Simulation summary

Task: estimate the ωB97M-V//r2SCAN+rVV10 result for the reaction [C7H17NO2Si]H* + HfCl4 → [C7H17NO2Si]HfCl3* + HCl at a full inhibitor layer of (3-aminopropyl)triethoxysilane (bound by APTES + H* → SiC7H18NO2* + C2H6O; 1.4 per nm²) on amorphous SiO2 surface with an OH density of 4.1 nm⁻² (1.45 nm² cell) (remark: not checked against measurements; from a constrained structure, not a true saddle; one patch of a glass that a learned potential made; the products lie above the transition state; the slab has a lower form).
Answer: ETS relative to the separated reactants 0.46 eV